DFT results

Compound; Symmetry; Method; Result
Al3 As1 P2; P3m1; GFN1-xTB (tight binding); average volume per atom 21 Å³ per atom
Pb5C4Ge; Imm2; DFT (PBEsol); ΔE_f 1.3 eV atom⁻¹